According to DFT (PBEsol), a zirconium-on-lanthanum substitution in MgLaPd₂Ga (I4̄m2, no. 119) (1 in 5) has a density of states within about 0.4 eV of the Fermi energy of 0.573 states/eV per atom.

According to rVV10, CaCo₆As₄ (P6̄m2, no. 187) has a density of states within about 0.4 eV of the Fermi energy of 0.710 states/eV per atom.